Calculated properties

crystal; symmetry; method; calculated electronic band gap [eV]
Fe9Se8; P4mm, no. 99; DFT-HSE06; 1.0
K4EuP2S8; Ibam, no. 72; DFT-HSE06; 2.6